Calculated properties

- the reaction Si2Cl6* → 2 SiCl3* on Si-terminated NiSi2(111) precovered with 15.6 Ni per nm², 1.15 nm² cell: RPBE//rev-vdW-DF2 (remark: not checked against measurements) energy of reaction with all species adsorbed separately -2.15 eV
- silicon (Fd3̄m), Ni_i at the core of the undissociated screw dislocation, Burgers vector 1/2⟨110⟩, line along ⟨110⟩, core structure: glide set, reconstructed with a double period, one defect per 15.4 Å of line: r2SCAN nearest-neighbor distance of Ni at the dislocation core, charge state 0 2.24 angstrom, net atomic charge of Ni at the dislocation core from Löwdin population analysis, charge state 0 0.52 e, distance of the lowest-energy site from the dislocation core centre, charge state 0 1.8 angstrom, excess Voronoi volume, in the undecorated dislocation core, of the lowest-energy site for defect charge 0 3.8 %
- amorphous InGaZnO_x (In/Ga/Zn molar ratio 5/1/6), In atom (neighbours O at 2.04, 2.05 and 2.31 Å; H at 2.13 Å; nearest metal Zn at 2.97 Å; 2.1 Å from the defect) with the most spin in its sphere at an O vacancy holding one H (charge 0; as H on metal; the missing O was bonded to 1 In, 1 Ga and 1 Zn; nearest metals Ga at 2.0 Å, In at 2.1 Å, Zn at 2.5 Å, Zn at 3.3 Å and Zn at 3.7 Å): r2SCAN (remark: not checked against measurements; a learned potential made the glass; it may ionize in a larger cell; this method's Ga and In couplings were 30 to 70% too small in two measured radicals; the isotropic part lacks core polarization; this form is never the stable one in HSE06) isotropic part of the ¹¹⁵In hyperfine tensor 5104 MHz, principal value of A(¹¹⁵In) with the smallest magnitude 5004 MHz, second-strongest principal hyperfine coupling to the indium-115 nucleus 5011 MHz, principal hyperfine parameter Aii of ¹¹⁵In (largest in magnitude) 5297 MHz
- monoclinic hafnium dioxide (P2₁/c), La_Hf–Nb_Hf complex, q = 0: r2SCAN Bader atomic charge at a single O site (distance to defect centre: 4.2 Å) -1.35 e, Bader atomic charge at a single O site (distance to defect centre: 4.3 Å) -1.34 e
- alpha-aluminium oxide, Y_Al–Oᵢ complex, charge +2, spin 1, about C1 symmetry, nucleus: O with 1 O at 1.38 Å, 1 Al at 1.81 Å and 1 Y at 2.37 Å, part of the defect, 3.97 Å from the atom with the most spin: HSE06 p-projected spin magnetization within the atom's PAW sphere 0.257 electrons
- CH4 adsorbed on GaN(10-10), with one F on each top Ga and one H on each top N, coverage 1.01 per nm², intact: rev-vdW-DF2//r²SCAN+rVV10 (remark: not checked against measurements) adsorption energy, defined as E(adsorbate/surface) − E(surface) − E(free adsorbate) -0.18 eV
- zinc-blende InP (F-43m), interstitial In, in its lowest form at each charge: HSE06 ε(+3/+2) − E_VBM at ΔV/V = -1.5% (hydrostatic) 0.585 eV, ε(+3/+2) − E_VBM at ΔV/V = +1.5% (hydrostatic) 0.612 eV, (+3/+2) charge transition level above the VBM at -2% biaxial strain in the (001) plane 0.506 eV, (+3/+2) charge transition level above the VBM at +2% biaxial strain in the (001) plane 0.487 eV, Fermi level above EV at which the stable charge state changes between +3 and +2, at -1% strain under uniaxial stress along [110] 0.542 eV, Fermi level above EV at which the stable charge state changes between +3 and +2, at +1% strain under uniaxial stress along [110] 0.570 eV
- Se-substituted polar orthorhombic ZrO₂ (Pca2_1) with Se on 3.12% of the anion sites, Zr₃₂O₆₂Se₂ cell at its equilibrium lattice parameters: HSE06 (remark: not checked against measurements) calculated electronic band gap (counting any defect levels) 3.13 eV